crystal & symmetry & system & theory & remark & result \\
\hline
TiN(111) slab capped by a complete O plane in place of the next N plane, with one O–H bond per three capping O atoms & - & F atom (in F4S, which has no bond to the surface; bonded to S; accepting an H bond from O; one of 2 alike) of reacted SF6 (split into F4S (with no bond to the surface) and 2 × F (on Ti)), surface coverage 1.08 nm⁻² & PBEsol ΔSCF on r2SCAN+rVV10 geometries & its lab check passed, but had no case like this; an idealized termination; other products may be lower; a charge-transfer final state, so the main line may lie higher & Fermi-referenced F 1s XPS binding energy calibrated to a single measured peak 685.41 eV \\
self-trapped holes (a peroxide at charge +2) in amorphous In-Ga-Zn oxide (In:Ga:Zn = 2:3:1) & - & on atoms within a few Å of an O site at the top of the valence band, originally bonded to Zn at 1.92 Å, Zn at 1.94 Å, In at 2.02 Å & r2SCAN meta-GGA & a learned potential made the glass; not checked against measurements, and a related check on crystals missed; a single hole may be bound too weakly; one site in one model; the holes would rather be in the valence band & donor level (0/+) below E$_c$ 1.79 eV; donor level (0/+) above E$_v$ -0.09 eV \\
C & Fd$\bar{3}$m, cubic & F substitutional, within the relaxation time approximation at 300 K, 1 × 10^20 defects per cm^3, each with charge -1 and 2 unpaired electrons, no scattering by free carriers & PBEsol (partly with r2SCAN force constants) + T-matrix and Boltzmann transport & the same calculation in r2SCAN missed its lab check on dopants that give free carriers; leaves out scattering by the defect's spin or reorientation; from a small supercell, whose images affect the defect strongly & frequency below which phonons contribute 50% of κ$_L$ 5.3 THz; phonon mean free path at 50% cumulative thermal conductivity 1600 nm \\
orthorhombic Hf0.5Zr0.5O2(100) on amorphous SiO2 & - & Hf atom (bonded to 1 H at 1.98 Å and 7 O at 2.06 to 2.26 Å; bonded to the added H; 4.0 Å into the orthorhombic Hf0.5Zr0.5O2 from the interface) at interstitial H (charge -1; 4.1 Å into the orthorhombic Hf0.5Zr0.5O2 from the interface) in a stack & HSE06 ΔSCF & atoms' shifts narrowly missed their lab check; one small model of the interface; the alloy is an ordered stand-in; the frozen core made Hf's shifts 21% too large in test molecules & core-level Hf 4f binding-energy shift (relative to the mean line inside the orthorhombic Hf0.5Zr0.5O2 without the defect) -0.48 eV \\